DFT results

Q: What does r2SCAN with independent particles and HSE06's gap give for BaCuSeF in P4/nmm (gap: HSE06, wavelength: 589, thickness: 500)?
A: The spread of the onset of absorption between polarisations is 0.56 eV, the absorption coefficient at 589 nm is 0.00 per μm, the limiting solar efficiency of a film 500 nm thick is 7.0 % and the electronic permittivity by independent particles is 5.30.

Task: estimate the a learned potential, on slabs that it relaxed and DFT didn't result for Zn2GeO4 in R-3.
Answer: mean surface energy of the equilibrium shape, from slabs that a learned potential relaxed and DFT didn't 1.199 J/m², share of the equilibrium shape on its main form of face, from slabs that a learned potential relaxed and DFT didn't 44 %, flatness of the equilibrium shape, from slabs that a learned potential relaxed and DFT didn't 1, elongation of the equilibrium shape, from slabs that a learned potential relaxed and DFT didn't 1.12 and sphericity of the equilibrium shape, from slabs that a learned potential relaxed and DFT didn't 0.93